Computed values

Calculations on TaMo7 [C2/m] (at 16 GPa) with DFT-LDA yield a volume of 14.5 Å³ per atom.